{"formula": "Hf₄C₃S", "sg": "R-3m", "xc": "DFT (r2SCAN)", "shear modulus [GPa]": 140, "Young's modulus [GPa]": 342, "Poisson ratio": 0.22, "density [g/cm³]": 11.8, "hydrostatic bulk modulus [GPa]": 201, "universal anisotropy index": 0.08}